1. FrSbAs2O8 (space group P-3): r²SCAN As 4p orbital occupancy per atom 1.2, As 4p-band center vs. VBM (occupied states) -4.54 eV, O 2p orbital occupancy per atom 5.0, O 2p-band center vs. VBM (occupied states) -2.28 eV
2. Ba4VN4 (space group P-1): r²SCAN Ba 5p orbital occupancy per atom 5.9, Ba 5p-band center vs. VBM (occupied states) -13.79 eV, V 3d orbital occupancy per atom 3.2, V 3d-band center vs. VBM (occupied states) -3.48 eV, N 2p orbital occupancy per atom 4.4, N 2p-band center vs. VBM (occupied states) -2.79 eV
3. BaAt2O7H2 (space group C2/c): r²SCAN H 1s orbital occupancy per atom 0.4, H 1s-band center vs. VBM (occupied states) -6.72 eV
4. MnMoAs2 (space group Pmn21): r²SCAN Mo 4d orbital occupancy per atom 5.5, normalized first moment of the occupied Mo 4d projected density of states about EF -2.64 eV, Mn 3d orbital occupancy per atom 5.6, normalized first moment of the occupied Mn 3d projected density of states about EF -3.00 eV, As 4s orbital occupancy per atom 1.6, normalized first moment of the occupied As 4s projected density of states about EF -11.82 eV